* nickel monoaluminide (Pm-3m), Pt solute, element-rich limits at μi = μi(pure element) or where a vacancy formation energy reaches zero, other compounds neglected: r2SCAN (remark: this method missed its lab check) activation energy for Ni-vacancy-mediated diffusion at equilibrium under Ni-rich conditions, referenced to the most stable site 4.02 eV, Al-rich equilibrium activation enthalpy of diffusion via V_Ni, with its most stable site as the zero of energy 2.95 eV